| compound | symmetry | case | method | remark | result |
|---|---|---|---|---|---|
| HfP₃Y₂ | #139 | - | HSE06 hybrid DFT | - | calculated bandgap energy 0.00 eV |
| Cs4RuO4 | I4/m | - | HSE06 hybrid DFT | not the ground state | V/N 25.2 A^3/atom |
| Ge₄S₂SeTe | #9 | Sb_Te center, 1 in 4 | DFT-LDA | doubtful: it includes the strain energy of another functional's geometry | substitutional energy 0.74 eV |
| Cu₂I₄Mg | #121 | - | PBEsol+D3(BJ) | - | elastic tensor component C44 15.91 GPa; isotropic Poisson ratio (VRH) 0.342; polycrystalline longitudinal sound velocity 2.916 km s⁻¹; polycrystalline transverse sound velocity 1.430 km s⁻¹; Debye temperature ΘD from the average sound velocity 154.4 K |